With r2SCAN+rVV10 with HSE06 band edges, we obtain for YPt$_3$(111) (Pm-3m) on top of MoSe$_2$(0001) (P6$_3$/mmc) (remark: this method failed a lab check: a barrier's change between two metals on one substrate) a φ$_{Bn}$ of 0.491 eV and a φ$_{Bp}$ of 0.911 eV.
Calculations on an Au gate electrode on a-SiO$_2$ with r2SCAN with HSE06 band edges (remark: a learned potential made the glass; doubtful) yield a φ$_{Bp}$ of 4.34 eV.
With r2SCAN+rVV10, we obtain for the HfO$_2$(110) (polar orthorhombic hafnia type)–TiN(001) interface a separation between the metal and substrate slabs of 1.98 Å.
With r2SCAN+rVV10, we obtain for TaN(100) (Fm-3m) covered by Sr$_2$Ru$_3$O$_{10}$(110) (C2/m) a work of interfacial separation of 4.70 J m⁻², a shortest interatomic distance across the interface of 1.77 Å and a ΔΦ (Sr$_2$Ru$_3$O$_{10}$ relative to TaN) of 2.36 eV.
With r2SCAN+rVV10, we obtain for Bi$_2$S$_3$(100) (Pnma) covered by MnIr(110) (P4/mmm) a shortest interatomic distance across the interface of 2.36 Å and an interface dipole barrier of 0.897 eV.
Calculations on Im-3m Cs(110) on C2/c SnNb2O6(100) with r2SCAN+rVV10 (remark: this method failed a lab check: work of separation) yield a work of interfacial separation of 0.902 J m⁻².
With r2SCAN+rVV10, we obtain for CuPt-ordered Ga$_2$AsP in No. 160 a shear modulus G of 53 GPa and a Young's modulus of 130 GPa.
With r2SCAN+rVV10, we obtain for GaAs(110) (F-43m) covered by In$_2$Se$_3$(10-10) (P6$_1$) a work of interfacial separation of 0.658 J m⁻², a shortest interatomic distance across the interface of 2.42 Å and an interface dipole barrier of 0.141 eV.
With r2SCAN+rVV10 with HSE06 band edges, we obtain for P63/mmc Ru(0001) on R-3c NaNO3(0001), fit 2 (remark: this method failed a lab check: a barrier's change between two metals on one substrate) a φ$_{Bn}$ of 1.54 eV and a φ$_{Bp}$ of 3.59 eV.
Calculations on amorphous SrO on 4H-SiC with r2SCAN with hybrid band edges (remark: a learned potential made the glass) yield a hole injection barrier of 1.86 eV.
Calculations on ZnCl$_2$(010) (Pna2$_1$)/LiRhO$_2$(10-14) (R-3m) with r2SCAN+rVV10 with HSE06 band edges yield a VBO (ZnCl$_2$ − LiRhO$_2$) of -2.00 eV and a CBO (ZnCl$_2$ − LiRhO$_2$) of 0.184 eV.
Calculations on CdTe(110) (F-43m) covered by CoSi$_2$(110) (Fm-3m) with r2SCAN+rVV10 (remark: this method failed a lab check: work of separation) yield a work of interfacial separation of 1.13 J m⁻².
With r2SCAN+rVV10 with HSE06 band edges, we obtain for FeAs$_2$(101) (Pnnm)/BaTiO$_3$(100) (Amm2) a VBO (FeAs$_2$ − BaTiO$_3$) of 2.48 eV and a CBO (FeAs$_2$ − BaTiO$_3$) of 0.289 eV.
With r2SCAN+rVV10 with HSE06 band edges, we obtain for RbBr(100) (Fm-3m)/Gd$_2$Ti$_2$O$_7$(100) (Fd-3m) (remark: 4f levels left out) a VBO (RbBr − Gd$_2$Ti$_2$O$_7$) of -0.426 eV and a CBO (RbBr − Gd$_2$Ti$_2$O$_7$) of 0.443 eV.
Calculations on HfGe2 on BeTe(001) with r2SCAN yield a specific interfacial energy of 0.364 J m⁻².
With r2SCAN+rVV10 with HSE06 band edges, we obtain for Au(100) (Fm-3m) on top of Na$_2$PtO$_2$(011) (Immm), lattice match 4 (remark: this method failed a lab check: a barrier's change between two metals on one substrate) a φ$_{Bn}$ of 2.37 eV and a φ$_{Bp}$ of 0.814 eV.